formula, space group, case, theory, result
α-Bi2Se3, -, interstitial nitrogen atom, hybrid DFT (HSE06), "closest nitrogen–selenium distance, charge state +3 1.66 angstrom; closest nitrogen–selenium distance, charge state +2 1.71 angstrom; closest nitrogen–selenium distance, charge state -1 1.86 angstrom"
MgZnSe2, P-4m2, "N on Se's site, an ordered alloy", hybrid DFT (HSE06), "closest nitrogen–selenium distance, charge state +1 1.98 angstrom; displacement of N from the lattice site in charge state +1 1.26 angstrom"
rock-salt PbSe, "Fm-3m, no. 225", interstitial nitrogen atom, r2SCAN+rVV10, "closest nitrogen–selenium distance, charge state -1 1.87 angstrom"